CuGa4MnSe8 (space group R3m), +4.5% biaxial strain in the (0001) plane / HSE06 / mean density of states in a window of roughly ±0.4 eV centred on E$_F$ 0.150 states/eV per atom / spin polarisation in the vicinity of the Fermi level 85.52 % / max. atomic spin moment m$_s$ 4.364 μB / strain energy E$_s$ 34.49 meV atom⁻¹ / mean in-plane stress (negative in compression) 5.304 GPa
CuCoNiW (space group F-43m, no. 216) / PBEsol / average v$_F$ 2.127 10⁵ m/s / spin polarisation in the vicinity of the Fermi level -10.80 %
Hg$_3$Cd$_3$Se$_5$Te (space group P3m1, no. 156) / PBEsol+D3 (remark: doubtful: it includes the strain energy of another functional's geometry) / formation energy from the elements -0.32 eV atom⁻¹
CuRh$_2$Pd$_2$ (space group Cmcm, no. 63), cell parameters taken from Ni$_2$Pd$_2$Cu / r2SCAN / ⟨d$_{NN}$⟩ 2.564 Å / average distance from the Rh site to its 12 nearest neighbors 2.625 Å
HfCoF$_6$ (space group R-3, no. 148) / r2SCAN (remark: doubtful: the cell isn't fully relaxed) / formation energy from the elements -3.36 eV atom⁻¹
LuCsTe$_2$ (space group P6$_3$/mmc, no. 194) / r2SCAN / formation energy from the elements -1.58 eV atom⁻¹
AlN (space group Fm-3m), -3% uniaxial strain along [110], other dimensions held / r2SCAN / average electron effective mass 0.36 m_e
Co$_2$FeMnGe$_2$ (space group Pmc2$_1$, no. 26) / PBEsol / a-axis lattice constant 3.729 Å / b-axis length 6.984 Å / lattice parameter c 5.533 Å / mass density 8.618 g/cm3 / ⟨d$_{NN}$⟩ 2.357 Å